Computed values

r2SCAN shifted to the HSE06 gap run on CaLa2ZrO6 (R-3) finished: direct optical absorption onset E_onset at 1 μm⁻¹ = 6.09 eV, calculated absorption threshold measured from the band-gap energy = 0.18 eV, direct optical absorption onset E_onset at 10 μm⁻¹ = 6.20 eV, direct contribution to the absorption coefficient at 589 nm = 0.00 per μm, photovoltaic efficiency limit of a 0.5 μm film from direct optical transitions = 0.0 %
r²SCAN run on CuPt4Mo (C2/m) finished: interband ε_2 averaged over 800–2500 nm = 66
r²SCAN run on CuIr3Y2Ge4 (P-4m2) finished: DOS at the Fermi level = 0.42 per eV per atom
r²SCAN run on C14 TaCo2 (P63/mmc) finished: theoretical density = 12.9 g cm⁻³ [expt.: TaCo2 (α, MgZn2 type, P63/mmc): density 12.73 g/cm³ (X-ray density, X-ray diffraction)]
r2SCAN+U shifted to the HSE06 gap run on CrCuLiF6 (C2/c) finished: direct optical absorption onset E_onset at 1 μm⁻¹ = 3.89 eV, calculated absorption threshold measured from the band-gap energy = 0.09 eV, direct optical absorption onset E_onset at 10 μm⁻¹ = 4.02 eV, direct contribution to the absorption coefficient at 589 nm = 0.00 per μm, photovoltaic efficiency limit of a 0.5 μm film from direct optical transitions = 0.1 %
r²SCAN run on Nb4Zn2C (Fd-3m) finished: stiffness matrix element C11 = 347 GPa, stiffness matrix element C12 = 124 GPa, stiffness matrix element C44 = 77.9 GPa
r²SCAN run on Pt2AgGe4 (C2/m) finished: ρλ along the worst axis = 26.4 ×10⁻¹⁶ Ω m²
r2SCAN+U run on Sr2Pb2HoCu3O8 (P4/mmm) finished: mean net atomic charge of Sr from Bader analysis = 1.62 e, mean net atomic charge of Pb from Bader analysis = 1.17 e, mean net atomic charge of Ho from Bader analysis = 2.20 e, mean net atomic charge of Cu from Bader analysis = 0.91 e, mean net atomic charge of O from Bader analysis = -1.31 e
r2SCAN+rVV10 shifted to the HSE06 gap run on C8H12Cl2N6O4 (C2/c) finished: refractive index at 589 nm for light polarized along b = 1.87, refractive index at 589 nm for light polarized along c = 1.88, refractive index along a* (λ = 589 nm) = 2.24
r2SCAN+rVV10 run on Sn5Te4S (I4/mmm) finished: volume-normalised absorption cross-section of a small spherical particle in water over 400–700 nm = 9.1 μm²/μm³, volume-normalised absorption cross-section of a small spherical particle in water over 700–1350 nm = 1.8 μm²/μm³
r²SCAN run on In4Ag4Ba (P42/nmc) finished: width of the hyperbolic region = 0.00 eV, interband ε_2 averaged over 800–2500 nm = 43
r2SCAN+rVV10 run on Ga2AtBr (C2/m) finished: E_above_hull = 18 meV per atom, theoretical density = 5.10 g cm⁻³, ΔE_f with SOC = -0.380 eV/atom